Simulation summary

formula	symmetry	method	result
Ba5Ag5Zn2	C2/m	DFT-r2SCAN	average Bader charge of Ba 1.16 e; average Bader charge of Ag -1.00 e; average Bader charge of Zn -0.40 e
Am2 O6 Th1	P-3m1, trigonal	DFT-r2SCAN	average Bader charge of Th 2.77 e; average Bader charge of Am 2.35 e; average Bader charge of O -1.25 e
O11 Si4 V2	P-1, triclinic	r2SCAN+U	average Bader charge of V 1.99 e; average Bader charge of Si 3.34 e; average Bader charge of O -1.58 e
CsNbBr6	C2/c	r2SCAN+rVV10	average Bader charge of Cs 0.86 e; average Bader charge of Nb 2.18 e; average Bader charge of Br -0.51 e
Hf5MoRu4	P4/mmm	DFT-r2SCAN	average Bader charge of Hf 1.47 e; average Bader charge of Mo -1.08 e; average Bader charge of Ru -1.57 e
Y4CBiSb	Cmcm	r2SCAN+rVV10	average Bader charge of Y 1.58 e; average Bader charge of C -2.32 e; average Bader charge of Bi -1.94 e; average Bader charge of Sb -2.04 e
Ga2 Mg1 Pd4 Sc1	P4/mmm, tetragonal	DFT-r2SCAN	average Bader charge of Sc 1.64 e; average Bader charge of Mg 1.61 e; average Bader charge of Pd -0.94 e; average Bader charge of Ga 0.26 e
HfTaN	C2/m	DFT-r2SCAN	average Bader charge of Hf 1.47 e; average Bader charge of Ta 0.41 e; average Bader charge of N -1.88 e
S5 Sb1 Y7	Cmcm, orthorhombic	DFT-r2SCAN	average Bader charge of Y 1.57 e; average Bader charge of Sb -2.17 e; average Bader charge of S -1.74 e
C10H6F4O4	P21/c, monoclinic	r2SCAN+rVV10	average Bader charge of C 0.69 e; average Bader charge of H 0.08 e; average Bader charge of O -1.17 e; average Bader charge of F -0.67 e
Ag1 Ca2 S5 U1	Cmc21, orthorhombic	DFT-r2SCAN	average Bader charge of Ag 0.40 e; average Bader charge of Ca 1.55 e; average Bader charge of U 2.15 e; average Bader charge of S -1.13 e
Au1 Cu3 Zn6	P21/m, monoclinic	DFT-r2SCAN	average Bader charge of Cu -0.14 e; average Bader charge of Au -0.70 e; average Bader charge of Zn 0.19 e
Ga2 Ir4 Mg1 Ni1	P4/mmm, tetragonal	DFT-r2SCAN	average Bader charge of Mg 1.63 e; average Bader charge of Ni 0.43 e; average Bader charge of Ir -0.92 e; average Bader charge of Ga 0.80 e
Eu2SiO4	P21/c	DFT-r2SCAN	average Bader charge of Eu 1.59 e; average Bader charge of Si 3.28 e; average Bader charge of O -1.62 e
Am1 O6 Os1 Sr2	P21/c, monoclinic	DFT-r2SCAN	average Bader charge of Sr 1.62 e; average Bader charge of Am 2.08 e; average Bader charge of Os 2.26 e; average Bader charge of O -1.26 e
Pt1 Sr2 Zn7	P-4m2, tetragonal	DFT-r2SCAN	average Bader charge of Sr 1.39 e; average Bader charge of Pt -1.17 e; average Bader charge of Zn -0.23 e
Sb2 Si1	Pbam, orthorhombic	r2SCAN+rVV10	average Bader charge of Si 0.06 e; average Bader charge of Sb -0.03 e
Ir1 Mn2 Te6	P-31m, trigonal	r2SCAN+rVV10	average Bader charge of Mn 0.83 e; average Bader charge of Ir -0.33 e; average Bader charge of Te -0.22 e
Ni1 O9 P3	P-1, triclinic	r2SCAN+U	average Bader charge of Ni 1.53 e; average Bader charge of P 3.88 e; average Bader charge of O -1.46 e
La1 S3 Y1	Pnma, orthorhombic	DFT-r2SCAN	average Bader charge of La 1.92 e; average Bader charge of Y 2.04 e; average Bader charge of S -1.32 e
Cs2Np2O7	C2/m	r2SCAN+U	average Bader charge of Cs 0.90 e; average Bader charge of Np 2.84 e; average Bader charge of O -1.07 e
Cu2ZrSeS2	C2/m	DFT-r2SCAN	average Bader charge of Cu 0.43 e; average Bader charge of Zr 2.02 e; average Bader charge of Se -0.98 e; average Bader charge of S -0.95 e
As1 Ca5 Ni2	I4/mcm, tetragonal	DFT-r2SCAN	average Bader charge of Ca 1.25 e; average Bader charge of Ni -1.97 e; average Bader charge of As -2.29 e
La4 P1 Te3	I4/mmm, tetragonal	r2SCAN+rVV10	average Bader charge of La 1.54 e; average Bader charge of P -1.88 e; average Bader charge of Te -1.43 e
Ca7 Mg6 Si14	P6/mmm, hexagonal	DFT-r2SCAN	average Bader charge of Ca 1.38 e; average Bader charge of Mg 1.52 e; average Bader charge of Si -1.34 e
NaAl(AsO4)F	C2/c	DFT-r2SCAN	average Bader charge of Na 0.90 e; average Bader charge of Al 2.63 e; average Bader charge of As 2.88 e; average Bader charge of O -1.37 e; average Bader charge of F -0.91 e
Ga1 Ge1 La1 Mg2	I4mm, tetragonal	DFT-r2SCAN	average Bader charge of La 1.40 e; average Bader charge of Mg 1.45 e; average Bader charge of Ga -2.11 e; average Bader charge of Ge -2.20 e
Br2 Cl4 K2 Te1	I4/m, tetragonal	r2SCAN+rVV10	average Bader charge of K 0.88 e; average Bader charge of Te 1.70 e; average Bader charge of Br -0.52 e; average Bader charge of Cl -0.60 e
C2 P1 Sn1 Zr4	P-6m2, hexagonal	DFT-r2SCAN	average Bader charge of Zr 1.73 e; average Bader charge of Sn -1.00 e; average Bader charge of C -2.18 e; average Bader charge of P -1.58 e
BaSr3In	P21/c	DFT-r2SCAN	average Bader charge of Ba 0.97 e; average Bader charge of Sr 0.58 e; average Bader charge of In -2.69 e
Cu2 Si1 Zn1	R-3m, rhombohedral	DFT-r2SCAN	average Bader charge of Cu -0.08 e; average Bader charge of Zn 0.10 e; average Bader charge of Si 0.05 e
O1 Se4 Sr5	I4, tetragonal	r2SCAN+rVV10	average Bader charge of Sr 1.50 e; average Bader charge of O -1.54 e; average Bader charge of Se -1.49 e